Computed values

Ca2Ni6SiC (R-3m) was studied in BLYP, where its density of states within about 0.2 eV of the Fermi level equals 0.483 states/eV per atom.
RhIn3 (Cmcm) was studied in HSE, where its density of states within about 0.2 eV of the Fermi level equals 0.262 states/eV per atom.
rhodium (Rh) (Fm-3m) ((110) biaxial strain, ε_∥ = +2%, ε_⊥ = 0) was studied in LDA, where its density of states within about 0.2 eV of the Fermi level equals 1.426 states/eV per atom and its mean Fermi velocity equals 5.698 10⁵ m/s.
Within r²SCAN, gamma-MoNi3 is found to have a density of states within about 0.2 eV of the Fermi level of 0.747 states/eV per atom.
cubic SrVO3 (+6.75% shear, axes [110] and [001]) was studied in rMS-RPBEl, where its density of states within about 0.2 eV of the Fermi level equals 0.300 states/eV per atom, its spin polarisation near the Fermi level equals 96.25 %, its largest spin moment on one atom equals 1.036 μB, its energy relative to the unstrained cell equals 18.93 meV/atom and its shear stress equals 7.771 GPa.
Within LDA, cubic perovskite BaNbO3 (Pm-3m) (-1% biaxial strain in the (110) plane) is found to have a density of states within about 0.2 eV of the Fermi level of 0.243 states/eV per atom.
Within rMS-RPBEl, ScPt5As (P4/mmm) is found to have a density of states within about 0.2 eV of the Fermi level of 0.230 states/eV per atom.
Sc2IrCoGa4 (Amm2) was studied in SCAN+rVV10, where its density of states within about 0.2 eV of the Fermi level equals 0.625 states/eV per atom.
Within HSE, zinc-blende vanadium monosulfide is found to have a density of states within about 0.2 eV of the Fermi level of 0.305 states/eV per atom, a spin polarisation near the Fermi level of -30.34 % and a largest spin moment on one atom of 2.191 μB.
Within v2-sregTM, Ti2W3Ni (C2) (at 2 GPa) is found to have a density of states within about 0.2 eV of the Fermi level of 0.897 states/eV per atom.
Within r²SCAN, Hf3Pt (Pm-3n) is found to have a density of states within about 0.2 eV of the Fermi level of 1.067 states/eV per atom.
Within r²SCAN+rVV10, TaNbPdS6 (Cm) is found to have a density of states within about 0.2 eV of the Fermi level of 0.121 states/eV per atom.
Within rev-vdW-DF2, ordered TiS1.5Se0.5 (Pm) is found to have a density of states within about 0.2 eV of the Fermi level of 0.218 states/eV per atom.
YCuO3 (R-3c) ((0001) biaxial strain, ε = +0.8%) was studied in MS-PBEl, where its density of states within about 0.2 eV of the Fermi level equals 0.234 states/eV per atom.
Within r²SCAN, Fe7Sn (I4/mmm) ([001] axis strained uniaxially by -2%) is found to have a density of states within about 0.2 eV of the Fermi level of 0.494 states/eV per atom, a spin polarisation near the Fermi level of -30.46 % and a largest spin moment on one atom of 2.687 μB.
IrRhPb4 (P4/mmm) was studied in SCAN, where its density of states within about 0.2 eV of the Fermi level equals 0.405 states/eV per atom.
Within LDA, AuNiSn (P-62m) is found to have a density of states within about 0.2 eV of the Fermi level of 0.590 states/eV per atom.
iridium monosilicide (IrSi) (P63/mmc) was studied in r²SCAN, where its density of states within about 0.2 eV of the Fermi level equals 0.329 states/eV per atom, its mean Fermi velocity equals 8.909 10⁵ m/s, its shear modulus (Hill average) equals 86.73 GPa, its Young's modulus (Hill average) equals 231.5 GPa, its elastic constant C11 equals 289.3 GPa and its elastic constant C12 equals 207.8 GPa.
A15 Ti3Ir was studied in GGA-PBEsol, where its density of states within about 0.2 eV of the Fermi level equals 1.348 states/eV per atom.
Within WC, TiIrCoCu (F-43m) is found to have a density of states within about 0.2 eV of the Fermi level of 1.187 states/eV per atom, a mean Fermi velocity of 2.082 10⁵ m/s and a largest spin moment on one atom of 0.463 μB.
Within optB88-vdW, Nb3GaN (Cmcm) ((001) biaxial strain, ε = +0.8%) is found to have a density of states within about 0.2 eV of the Fermi level of 0.483 states/eV per atom.
Within GGA-PBEsol, PtCu5 (Cmmm) (pressure: 5 GPa) is found to have a density of states within about 0.2 eV of the Fermi level of 0.305 states/eV per atom, a shear modulus (Hill average) of 70.53 GPa, a Young's modulus (Hill average) of 190.6 GPa, a Poisson's ratio (Hill average) of 0.351, a longitudinal speed of sound in a polycrystal of 5.032 km/s and a transverse speed of sound in a polycrystal of 2.412 km/s.
V2Ru3Ir3 (R-3m) (+5.4% shear, axes [0001] and [11-20]) was studied in r²SCAN, where its density of states within about 0.2 eV of the Fermi level equals 0.752 states/eV per atom, its energy relative to the unstrained cell equals 19.77 meV/atom and its shear stress equals 8.698 GPa.
Pd3Au2AgIn2 (R3m) was studied in optB88-vdW, where its density of states within about 0.2 eV of the Fermi level equals 0.349 states/eV per atom.
Li2PbPH (Cmcm) was studied in HSE, where its density of states within about 0.2 eV of the Fermi level equals 0.050 states/eV per atom.
Ti2SbBi (R-3m) was studied in r²SCAN, where its density of states within about 0.2 eV of the Fermi level equals 0.877 states/eV per atom, its mean Fermi velocity equals 2.378 10⁵ m/s, its shear modulus (Hill average) equals 40.96 GPa, its Young's modulus (Hill average) equals 106.2 GPa, its elastic constant C11 equals 135.7 GPa and its elastic constant C12 equals 54.20 GPa.
Fe3As (Pm-3m) was studied in r²SCAN, where its density of states within about 0.2 eV of the Fermi level equals 0.391 states/eV per atom, its mean Fermi velocity equals 5.386 10⁵ m/s, its spin polarisation near the Fermi level equals -19.22 %, its shear modulus (Hill average) equals 67.16 GPa, its Young's modulus (Hill average) equals 176.4 GPa and its elastic constant C11 equals 213.8 GPa.
Within r²SCAN+rVV10, Cd4SnS3Te2 (R3m) is found to have a density of states within about 0.2 eV of the Fermi level of 0.157 states/eV per atom.
Within r²SCAN, Ir4Cd3Si (I4/mmm) is found to have a density of states within about 0.2 eV of the Fermi level of 0.316 states/eV per atom, a shear modulus (Hill average) of 49.14 GPa, a Young's modulus (Hill average) of 136.2 GPa, an elastic constant C11 of 306.2 GPa, an elastic constant C12 of 138.4 GPa and an elastic constant C13 of 167.2 GPa.
ReMoPAs3 (Cm) was studied in HISS, where its density of states within about 0.2 eV of the Fermi level equals 0.366 states/eV per atom.
AgSn2Se3 (Immm) ((001) biaxial strain, ε = -1%) was studied in TPSS, where its density of states within about 0.2 eV of the Fermi level equals 0.344 states/eV per atom.
Within r²SCAN, RhCu6 (Fmmm) is found to have a density of states within about 0.2 eV of the Fermi level of 0.502 states/eV per atom.